Calculated properties

K12BiInSn4O18 (Cm), start: HSE06 / derived from G₀W₀@HSE06 / one-shot GW bandgap correction ΔEg on top of HSE06 1.40 eV